Calculated properties

gas-phase ion-pair formation e⁻ + Ir(acac) → Ir⁺ + acac⁻ + e⁻, acac: acetylacetonato by B2GP-PLYP-D3(BJ)//ωB97X-D3(BJ) (remark: not checked against measurements; includes a large, rough spin-orbit shift; a ground state's spin is unsure) -> thermodynamic threshold (T = 0 K) 9.37 eV
electron-impact ion-pair formation from gas-phase FeBr2(CO) producing FeBr2⁻ and CO⁺ by ωB97M-V//ωB97X-D3(BJ) (remark: not checked against measurements) -> thermodynamic threshold (T = 0 K) 12.44 eV